{"compound": "scandium nickel silicide (ScNi4Si3)", "space_group": "Amm2, No. 38", "method": "r2SCAN meta-GGA", "E_f [eV per atom]": -0.7}
{"compound": "copper cobalt oxide (Cu2Co3O5)", "space_group": "Pc, No. 7", "method": "r²SCAN+U", "shear modulus μ [GPa]": 63, "Young's modulus of elasticity [GPa]": 169}